First-principles data

SmCsSe<sub>2</sub> (space group R-3m) was studied in r2SCAN+rVV10, where its average volume per atom equals 33.2 Å³/atom.
Cu<sub>63</sub>Sb (space group Fm-3m) was studied in r2SCAN, where its formation energy from the elements equals 0.01 eV atom⁻¹.
Interstitial Ca in Ga4Sb3As (space group P-43m) was studied in a hydrogen-like model (on r2SCAN+rVV10's band mass) (remark: a hydrogen-like estimate), where its defect donor level below the conduction band edge equals 0.01 eV and its energy separation between the deepest defect level and the nearest band edge equals 0.04 eV.
Within r2SCAN, LuLi<sub>3</sub>Cl<sub>6</sub> (space group C2) is found to have a G of 13 GPa and an elastic modulus of 32 GPa.
Within PBEsol, the (411) facet of Ni<sub>8</sub>Si (space group I4/mmm) is found to have a surface energy σ of 2.53 J/m^2.
Within evGW0 from r2SCAN, ordered MgSn<sub>0.5</sub>Ge<sub>0.5</sub>N<sub>2</sub> (space group Pmn2<sub>1</sub>) is found to have a lowest direct quasiparticle bandgap at the evGW₀ level of 3.28 eV.
Within r2SCAN, GaRu<sub>3</sub> (space group P4/mmm) is found to have a highest magnetic moment on any atom of 0.44 μB, a J<sub>s</sub> of 0.00 T, an abs(P(E<sub>F</sub>)) of 0.00 % and an E(lowest non-FM order) − E(FM) of -8 meV per magnetic atom.
BeCd<sub>3</sub>S<sub>4</sub> (space group I-42m) was studied in HSE06 with spin-orbit coupling where it matters, at 300 K, where its HSE06 hole DOS mass equals 1.02 m_0.
The (110) facet of AlLiO<sub>2</sub> (space group I-42d) was studied in r2SCAN, where its adsorption energy of the undissociated H<sub>2</sub> molecule with the r²SCAN meta-GGA equals -0.28 eV.
Within r2SCAN+rVV10, Y2InSe (space group Cmcm) is found to have a mass per unit volume of 6.00 g/cm^3, an energy above the convex hull of competing phases of -8 meV/atom, an E<sub>coh</sub> of 4.86 eV atom⁻¹ and a DOS(E<sub>F</sub>) of 0.44 per eV per atom.
Within r2SCAN, Co<sub>2</sub>AgTe<sub>4</sub> (space group Fd-3m) is found to have a net spin moment of 0.00 μB/atom.
Within HSE06, Ca<sub>2</sub>SiO<sub>4</sub> (space group Pbam) is found to have a theoretical bandgap energy of 5.12 eV.